DFT results

Crystal & Symmetry & Case & Method & Result \\
\hline
KU₂Te₆ (potassium uranium telluride) & Immm & - & DFT (PBEsol) & total magnetic moment per atom 0.42 μB per atom \\
double perovskite Ba₂MgO₆U & - & +3% isotropic strain within the (111) plane & r²SCAN+SOC & cell volume per atom 15.3 Å3/atom \\